According to DFT-r2SCAN, a Ga atom (with a share of the trapped electrons; neighbours O at 1.80, 1.90 and 1.96 Å; nearest metal Ga at 2.35 Å; 1.77 Å from the defect) at an O vacancy holding one H (charge -1; as H on metal; the missing O was bonded to 3 Ga; nearest metals Ga at 1.8 Å, Ga at 1.8 Å, Ga at 1.9 Å, Zn at 3.6 Å and Ga at 3.6 Å) in amorphous gallium zinc oxide with an atomic Ga:Zn ratio of 5:1 (remark: not checked against measurements; a learned potential made the glass; metals trap two of the electrons; without the cell's charged background, about 0.2 eV higher per unit of positive charge; with the core hole its sign may differ) has an initial-state Ga 1s core-level binding energy shift relative to the Ga average in the defect-free film of -0.52 eV and an initial-state gallium 1s core-electron binding energy minus that of the same atom without the defect of -0.34 eV.
At the harmonic transition-state theory on rev-vdW-DF2 level, the dissociation of adsorbed SiH(CH3)3 into adsorbed Si(CH3)3 and H on I-precovered Mo(110) (5.3 I atoms per nm²) (in-plane cell area 1.12 nm²) (remark: this method missed its lab check on clean surfaces' barriers; may be too fast, as any rise to the separated fragments isn't counted) shows a log10 k_f(200 °C) in s⁻¹ of 4.9, a log10 k_f(300 °C) in s⁻¹ of 5.9 and a log10 k_f(400 °C) in s⁻¹ of 6.6.
At the DFT-r2SCAN level, the 13 O atoms (those within 4 Å of the defect) at an O vacancy (charge +2; the missing O was bonded to 1 In and 2 Zn; nearest metals Zn at 2.0 Å, In at 2.2 Å, Zn at 2.4 Å, Ga at 2.7 Å and Ga at 2.7 Å) in am-InGaZnO4 (remark: not checked against measurements; a learned potential made the glass; without the cell's charged background, about 0.2 eV higher per unit of positive charge) shows an average initial-state O 1s BE shift vs. the same atoms in the defect-free cell of 0.07 eV.
At the RPBE//r2SCAN+rVV10 level, the removal of one surface atom as SiCl4(g) on 2.7 nm⁻² HCl adsorbed on β-Si3N4(0001) with 6.0 nm⁻² OH and 6.0 nm⁻² NH (surface area of 1.50 nm² per cell) (remark: not checked against measurements; a rebuilt layer, which a real surface needn't reach; an upper bound; the starting surface has a lower form) shows a minimum removal energy over the sites sampled, any ligands coming from the surface of 3.22 eV.